When the (10-14) surface of HfTaC2 (space group R-3m) is calculated with r2SCAN+rVV10, the surface energy per unit area is 2.07 J m-2.

We ran r2SCAN+rVV10 on the (001) surface of La3Ni (space group Pnma) (no spin) and found that its surface energy per unit area is 1.02 J m-2.